First-principles data

Compound & Space group & Case & Method & Remark & Result \\
\hline
BaBi2O4 & C2/m & Pb on Bi's site, site 4i at 0.1 0 0.81 & r2SCAN+rVV10 with HSE06 band edges & - & transition level above valence band (0/-1) 1.04 eV; transition level below conduction band (0/-1) 2.68 eV \\
(10$\bar{1}$1) SnNbS$_{2}$ surface & P6$_{3}$/mmc & top layer half a plane of Sn, then S & DFT-r2SCAN & - & tensile surface stress averaged over directions -0.1 N/m \\
Os (osmium) & P6$_{3}$/mmc & (10$\bar{1}$0) surface, top layer Os, then Os & DFT-r2SCAN & - & tensile surface stress averaged over directions 3.7 N/m \\
(110) Er$_{5}$Au$_{2}$Bi surface & I4/mcm & top layer Er$_{2}$Bi$_{2}$, then 2 Er & DFT-r2SCAN & - & work function 3.27 eV \\
(110) chalcopyrite cadmium germanium diarsenide surface & - & top layer As, then CdGe, from the bulk band edges & r2SCAN+rVV10 & - & electron affinity 4.81 eV \\
(10$\bar{1}$2) AgScS$_{2}$ surface & P$\bar{3}$m1 & top layer S, then AgSc & DFT-r2SCAN & - & surface energy 0.51 J/m2 \\
Mg$_{30}$FeCrO$_{32}$ & Pmmm & Mg vacancy ($\mathrm{V_{Mg}}$) diffusion, ion charge: 2, path: the easiest & r2SCAN+U on a learned potential's paths & - & migration barrier 2.22 eV \\
(012) Zr$_{4}$Co$_{3}$Rh surface & Pm & top layer CoRh, then 2 Zr & DFT-r2SCAN & - & work function 4.01 eV \\
(010) CrB-type scandium monosilicide surface & - & top layer Sc, then Si & DFT-r2SCAN & - & surface energy 1.21 J/m2 \\
(10$\bar{1}$1) C40 vanadium disilicide surface & - & top layer half a plane of Si, then Si & DFT-r2SCAN & - & surface energy 2.14 J/m2 \\
(010) CsSmMnSe$_{3}$ surface & Cmcm & top layer Cs, then 2 Se & r2SCAN+rVV10 & - & surface energy 0.43 J/m2 \\
(01$\bar{1}$1) Ba$_{6}$PtRu$_{2}$O$_{12}$Cl$_{2}$ surface & P$\bar{3}$m1 & top layer O, then Ba and BaO$_{2}$Cl, from the bulk band edges & DFT-r2SCAN & - & ionization energy 3.75 eV \\
Al$_{4}$CO$_{4}$ (aluminium tetraoxycarbide) & Cmc2$_{1}$ & vanadium atom occupying an Al lattice site, Wyckoff position 4a (0, 0.4, 0.08) & DFT-HSE06 & - & transition level above valence band (+2/+1) 0.41 eV; transition level below conduction band (+2/+1) 4.78 eV; transition level above valence band (+1/0) 2.19 eV; transition level below conduction band (+1/0) 3.00 eV; transition level above valence band (0/-1) 5.03 eV; transition level below conduction band (0/-1) 0.16 eV \\
PdSe$_{2}$ (palladium diselenide) & P2$_{1}$/c & H interstitial defect, at the defect's most favorable μ limit & r2SCAN+rVV10 with HSE06 band edges & further charges may be stable & formation energy with Fermi level at valence band top (charge +1) 0.93 eV; formation energy with Fermi level at valence band top (charge 0) 1.59 eV; formation energy with Fermi level at valence band top (charge -1) 2.25 eV \\
Lu1.5Bi0.5Sn2O7 & Fd-3m & random alloy & DFT-r2SCAN & - & mixing energy -0.4 meV/atom; interaction parameter -0.013 eV per shared site; density 8.49 g/cm³; volume above Vegard's law 0.2 % \\
(310) NaBa$_{4}$Sb$_{3}$O$_{12}$ surface & Im$\bar{3}$m & top layer O (out of 3 O), then O, from the bulk band edges & DFT-HSE06 & - & electron affinity 2.78 eV \\
(111) half-Heusler DyNiBi surface & - & top layer Bi, then Ni, from the bulk band edges & DFT-r2SCAN & 4f levels left out & electron affinity 4.42 eV \\
monoclinic ZrO2 & P21/c & Mg on Zr's site next to interstitial H & DFT-r2SCAN & the host may rearrange around Mg_Zr–H_i(+1) & binding energy (positive if they attract) (Mg_Zr(0) + H_i(+1) → Mg_Zr–H_i(+1)) 0.42 eV \\
bridgmanite (magnesium metasilicate) & Pnma & Mg on the Si site & r2SCAN with HSE06 band edges & further charges may be stable & unpaired electrons (charge -1) 1; unpaired electrons (charge -2) 0.00 \\
(100) C$_{5}$H$_{6}$N$_{3}$NaO$_{7}$ surface & P2$_{1}$/m & top layer 2 H, then H$_{2}$O$_{4}$ & r2SCAN+rVV10 & - & surface energy 0.24 J/m2 \\
SrLaGa$_{3}$O$_{7}$ & Cmm2 & Ga monovacancy, 4e site at (0, 0.36, 0.54), most favorable growth conditions for the defect & r2SCAN with HSE06 band edges & - & formation energy with Fermi level at valence band top (charge -3) 11.35 eV \\
AgTaO3 & P4/mbm & (101) surface, ending in O over AgTaO, from the bulk band edges & DFT-r2SCAN & - & ionization energy 6.39 eV \\
Fe$_{0.083}$Bi$_{1.917}$S$_{3}$ & Pnma & chemically disordered alloy & r2SCAN+rVV10 & - & mean sizes of spin moments in atomic spheres (Fe) 3.62 μB \\
PbTiO$_{3}$ (lead titanium oxide) & C2/c & Cl atom occupying an O lattice site, 8f (0.14, 0.22, 0.85), growth conditions giving the lowest defect formation energy & r2SCAN with HSE06 band edges & - & formation energy with Fermi level at valence band top (charge +1) -1.42 eV; formation energy with Fermi level at valence band top (charge 0) 1.68 eV; formation energy with Fermi level at valence band top (charge -1) 5.25 eV \\